B1 magnesium selenide was studied in PBEsol, where its formation energy equals -1.3 eV/atom. As measured, MgSe (Fm-3m) has a formation enthalpy of -272.3 kJ/mol (rocksalt, 298 K).

YGe$_{3}$ (space group Cmcm) was studied in PBEsol, where its formation energy equals -0.5 eV/atom.

Within MS2, BSiGeAs (space group I2$_{1}$2$_{1}$2$_{1}$) (superlattice with a 1 + 1 repeat) (remark: doubtful: it includes the strain energy of another functional's geometry) is found to have a formation energy of 0.0 eV/atom.

ordered CaPd$_{2}$Sn$_{0.5}$Ge$_{0.5}$Si (space group P4mm) (superlattice with a 1 + 1 repeat) was studied in rMS-RPBEl (remark: doubtful: it includes the strain energy of another functional's geometry), where its formation energy equals -0.7 eV/atom.

ordered CaMgTa$_{0.5}$Nb$_{0.5}$N$_{3}$ (space group C2) (superlattice with a 1 + 1 repeat) was studied in MS-B86bl (remark: doubtful: it includes the strain energy of another functional's geometry), where its formation energy equals -1.0 eV/atom.

MnIr$_{2}$Co (space group P4/mmm) was studied in PBEsol, where its formation energy equals -0.1 eV/atom.

Within PET-OMat-S (machine-learned potential), SrCaPd2Ga (space group P2) (2 + 2 superlattice) is found to have a formation energy of -0.7 eV/atom.

ZrSnPt2S2Se6 (space group Pm) (1 + 1 superlattice) was studied in rev-vdW-DF2, where its formation energy equals -0.6 eV/atom.

Within SG4, Mo2W2Ir2PtAg (space group Pmm2) (1 + 1 superlattice) is found to have a formation energy of -0.1 eV/atom.

Hf$_{2}$CoPd (space group Amm2) was studied in PET-OMat-S (machine-learned potential), where its formation energy equals -0.5 eV/atom.

Within r2SCAN, RbKNb2O6 (space group Amm2) (2 + 2 superlattice) is found to have a formation energy of -2.8 eV/atom.

Within r2SCAN, GeHfO$_{3}$ (space group R3m) is found to have a formation energy of -2.7 eV/atom.